- As1 In3 S1 Se2 (R3m, No. 160): derived from a calculation of effective masses (r2SCAN on HSE06+D3's structure, without spin-orbit coupling) r2SCAN mean in-plane electron effective mass m_e* 0.11 m_e
- In3AsSe3 (P3m1): derived from a calculation of effective masses (r2SCAN on HSE06+D3's structure, without spin-orbit coupling) r2SCAN mean in-plane electron effective mass m_e* 0.10 m_e
- MoSeS (P-6m2): derived from a calculation of effective masses (r2SCAN on HSE06+D3's structure, without spin-orbit coupling) r2SCAN mean in-plane electron effective mass m_e* 0.45 m_e
- Ge3 Pb1 S4 (Pm, No. 6): r2SCAN r2SCAN mean in-plane electron effective mass m_e* 1.06 m_e
- alpha-TiNBr (Pmmn): derived from a calculation of effective masses (r2SCAN on HSE06+D3's structure, without spin-orbit coupling) r2SCAN mean in-plane electron effective mass m_e* 0.28 m_e